Computed values

Crystal; System; Functional; Remark; Result
Ba-doped antipolar orthorhombic Pbca ZrO2 with 3.12% Ba on the cation sites and 1.56% charge-compensating O vacancies on the O sites; clamped to the polar phase's (111) plane at +2% biaxial strain, in its own lowest orientation, one quasi-random Zr31BaO63 cell; r2SCAN+rVV10; -; "effective coordination number of Ba 7.5; mean bond length of Ba 2.642 Å; effective coordination number of Zr 6.6; mean bond length of Zr 2.157 Å; effective coordination number of O 3.3; mean bond length of O 2.157 Å"
tetragonal (P42/nmc) Hf0.5Zr0.5O2 with Ba on 3.12% of the cation sites and compensating vacancies on 1.56% of the O sites; clamped to the polar phase's (111) plane at +2% biaxial strain, in its own lowest orientation, one quasi-random Zr16Hf15BaO63 cell; r2SCAN+rVV10; the tetragonal cell is distorted, and is tetragonal only on average; "effective coordination number of Ba 8.4; mean bond length of Ba 2.652 Å; effective coordination number of Hf 6.4; mean bond length of Hf 2.129 Å; effective coordination number of Zr 6.6; mean bond length of Zr 2.154 Å"
Ba-doped antipolar orthorhombic Pbca HfO2 with 3.12% Ba on the cation sites and 1.56% charge-compensating O vacancies on the O sites; clamped to the polar phase's (001) plane at +1% biaxial strain, in its own lowest orientation, one quasi-random Hf31BaO63 cell; r2SCAN+rVV10; -; "effective coordination number of Ba 7.3; mean bond length of Ba 2.626 Å; effective coordination number of Hf 6.7; mean bond length of Hf 2.133 Å; effective coordination number of O 3.3; mean bond length of O 2.132 Å"
tetragonal (P42/nmc) ZrO2 with Ba on 6.25% of the cation sites and compensating vacancies on 3.12% of the O sites; clamped to the polar phase's (111) plane at +2% biaxial strain, in its own lowest orientation, one quasi-random Zr30Ba2O62 cell; r2SCAN+rVV10; the tetragonal cell is distorted, and is tetragonal only on average; "effective coordination number of Ba 8.0; mean bond length of Ba 2.657 Å; effective coordination number of Zr 6.5; mean bond length of Zr 2.156 Å; effective coordination number of O 3.3; mean bond length of O 2.160 Å"
Ba-Mo co-doped m-ZrO2 (P21/c), 6.25 cat% Ba and 6.25 cat% Mo; stress-free, one quasi-random Zr28Ba2Mo2O64 cell; r2SCAN+rVV10; the monoclinic phase is strongly distorted; "effective coordination number of Ba 6.7; mean bond length of Ba 2.512 Å; effective coordination number of Zr 6.2; mean bond length of Zr 2.129 Å; effective coordination number of Mo 5.0; mean bond length of Mo 1.881 Å"